clean (111) surface of bixbyite Y2O3, reaction Y* + 3 HCl(g) + NH3(g) → Y vacancy holding 3 H + YCl3(NH3)(g) at a top Y atom (originally bonded to 5 O), 1.94 nm² cell
functional: rev-vdW-DF2//r²SCAN+rVV10
remark: not checked against measurements
overall ΔE per removed atom: -1.54 eV

gaseous GaBr2, name: gallium dibromide
functional: ωB97X-D3(BJ)
harmonic frequency ω_1 (of 3 modes, lowest first): 80 1/cm
harmonic frequency ω_2 (of 3 modes, lowest first): 267 1/cm
harmonic frequency ω_3 (of 3 modes, lowest first): 329 1/cm

the reaction Mo((CH3)3CN)2* → Mo((CH3)3CN)* + (CH3)3CN* on Mo(111)
functional: optB88-vdW//rev-vdW-DF2
remark: this method puts whole depositions too far uphill
reaction energy E_rxn, non-interacting separate adsorbates: 0.74 eV

indium gallium zinc oxide (P2/m, no. 10), N_{i}, Ga and Zn ordered in rows, charge +2, spin 1/2, about Cs symmetry, nucleus: Ga with 5 O at 1.83 to 2.09 Å, 2.47 Å from the atom with the most spin
functional: hybrid DFT (HSE06)
remark: the isotropic part lacks core polarization
A_iso(⁶⁹Ga): -19.2 MHz
Ga-69 dipolar hyperfine constant A_dip (A∥ = A_iso + 2A_dip): -0.59 MHz

reaction of adsorbed Al(CH3)3 with adsorbed TiF4 to give adsorbed Al(CH3)3F and adsorbed TiF3 on Al-terminated γ-TiAl(110)
functional: rev-vdW-DF2
remark: this method puts whole depositions too far uphill
reaction energy E_rxn, non-interacting separate adsorbates: 0.76 eV

pristine Cu(111) compared to a-SiO2 with a surface OH density of 4.1 per nm², initial uptake of (diisopropylamino)silane with no inhibitor, precursor at 10 Pa
functional: transition-state theory on rev-vdW-DF2//r²SCAN+rVV10 (no better than guessing on published processes)
remark: this method missed its lab check on sticking probabilities; first steps on ideal surfaces, not a film's selectivity; one patch of a glass that a learned potential made; the reference surface relaxed to a lower form; the slab has a lower form; this approach missed its lab check on selectivity; uptake on Cu(111) may be too high
log10 uptake rate on Cu(111) minus log10 uptake rate on SiO2 at 150 °C: 0.1
log10 uptake rate on Cu(111) minus log10 uptake rate on SiO2 at 250 °C: 1.0
log10 uptake rate on Cu(111) minus log10 uptake rate on SiO2 at 350 °C: 1.9

free-standing ZrO2 slab (parent phase: polar orthorhombic Pca21, orientation: (111), cation layers: 5), polar axis c, with 3 H2O taken up on each face and 1 × (H⁺ taken off on the positive face and H⁺ added on the negative face) per 46 Å² cell
functional: r²SCAN+rVV10
remark: not checked against measurements
ECN of cation layer 1 from the P+ surface: 6.6
ECN of cation layer 2 from the P+ surface: 6.7
ECN of cation layer 3 from the P+ surface: 6.8
ECN of cation layer 4 from the P+ surface: 6.7
ECN of cation layer 5 from the P+ surface: 6.6

non-crystalline In–Ga–Zn oxide with [In]:[Ga]:[Zn] = 2:1:1, O atom (bonded to 3 In and 1 Zn; 3.50 Å from the defect) at an O vacancy (charge +2; the missing O was bonded to 2 In, 1 Ga and 1 Zn; nearest metals Zn at 2.2 Å, Ga at 2.4 Å, In at 2.4 Å, In at 2.6 Å and Zn at 3.5 Å)
functional: LAK on r²SCAN geometries
remark: such values missed their lab check; a learned potential made the glass; the sign means little, as η is near 1
NQCC C_Q for ¹⁷O: 1.53 MHz

zinc-blende gallium(III) arsenide (F-43m, no. 216), V_{Ga}-N_{As} associate, charge -2, spin 1/2, about C1 symmetry, nucleus: Ga with 4 As at 2.44 to 2.47 Å, 2.44 Å from the atom with the most spin
functional: r²SCAN on HSE06 geometries
Voronoi spin population of the atom: 0.007 electrons

SiH3 adsorbed on Si-terminated TaSi2(10-12)
functional: RPBE//rev-vdW-DF2
remark: the same calculation in rev-vdW-DF2 missed its lab check
formation energy referenced to gas-phase SiH4 and H2: -0.37 eV

reaction Rh(Cp)* + O* → Rh(cyclo[CCHCHCHCH])* + OH* on Rh(111)
functional: harmonic transition-state theory on RPBE//rev-vdW-DF2
base-10 logarithm of the per-site forward rate constant in s⁻¹ at 200 °C and unit coverages: -5.8
base-10 logarithm of the per-site forward rate constant in s⁻¹ at 300 °C and unit coverages: -2.6
base-10 logarithm of the per-site forward rate constant in s⁻¹ at 400 °C and unit coverages: -0.3
common logarithm of the rate constant of the back reaction in s⁻¹ per site, at 300 °C and unit coverages: 6.1

bare CoSi2(111), ending in a Si-Co-Si trilayer, surface Si atom (bonded to 3 Co and 3 Si, and to O of the adsorbate; 0.1 Å below the adsorbate-free surface's top heavy atom) beside reacted HCOOH (split into OH (on Si) and CHO (on Co and Si)), coverage 0.91 per nm²
functional: r²SCAN on r²SCAN+rVV10 geometries
remark: other products may be lower
Bader effective charge of silicon in the ground state: 1.13 e
q_Bader(Si) with the core hole (hole charge included): 0.28 e

amorphous In-Ga-Zn oxide (In:Ga:Zn = 3:2:1), In atom (bonded to 4 O; to 5 O without the defect; 2.71 Å from the defect) at an O vacancy holding one H (charge +1; as H on metal; the missing O was bonded to 2 In, 1 Ga and 1 Zn; nearest metals Ga at 1.9 Å, Zn at 2.5 Å, In at 2.7 Å, In at 3.1 Å and In at 3.6 Å)
functional: LAK on r²SCAN geometries
remark: such values missed their lab check, which had only other elements; a learned potential made the glass
¹¹⁵In nuclear quadrupole coupling constant (C_Q): -379 MHz

clean Si(001)-2×1 with one P atom just underneath the site, reaction SiH2Cl2(g) → SiHCl2* + H* (dissociative adsorption) at the two atoms of one dimer (bare Si and bare Si), 2.36 nm² cell
functional: transition-state theory on HSE06-D3(BJ)//r²SCAN+rVV10
remark: r2SCAN+rVV10 missed its lab check on barriers; its electronic state is in doubt
base-10 logarithm of the rate constant (s⁻¹) at 800 °C, with the adsorbed state as the initial state: 11.1
base-10 logarithm of the rate constant (s⁻¹) at 1000 °C, with the adsorbed state as the initial state: 11.2

Heusler Ni2ZrIn
functional: PBEsol + Boltzmann transport with electron-phonon scattering
remark: the same calculation in r2SCAN missed its lab check on Hall coefficients for a constant mean free path
ordinary R_H (295 K, B → 0): -0.551 ×10⁻¹⁰ m³/C
μ_Hall (T = 295 K, e-ph scattering only): 1.2 cm²/(V s)

product complex of the gas-phase reaction Zr(N(CH3)2)4 + SiH(NH2)3 → ZrH(N(CH3)2)3 + Si(NH2)3(N(CH3)2), singlet; second reactant: a molecular model of a hydride on nitride; surface modeled: silicon nitride
functional: PBE0-D3(BJ)//ωB97X-D3(BJ)
remark: not checked against measurements
relative enthalpy at 298 K (vs. separated reactants): -51.8 kJ mol⁻¹